Compound & Symmetry & Theory & Remark & Magnetic moment per atom [μB/atom] \\
\hline
C41 Si39 & #115 & HSE06 & - & 0.00 \\
Bi1 Hf4 N3 Pb1 & #156 & r²SCAN & - & 0.00 \\
Cu7 La24 Mn1 O48 & #12 & r²SCAN+U & the magnetic order is undecided & 0.05 \\
L11 NiCu & - & r²SCAN & the magnetic order is undecided & 0.00 \\
Hf1 O6 W2 & #62 & r²SCAN & - & 0.00 \\
Cd4(NO3)F7 & C2/m & HSE06+D3 & - & 0.00 \\
Bi1 C6 Ge4 Hf12 Pb1 & #174 & LDA & - & 0.00 \\
Ba1 N5 Sc2 Ta2 & #166 & r²SCAN+rVV10 & - & 0.00 \\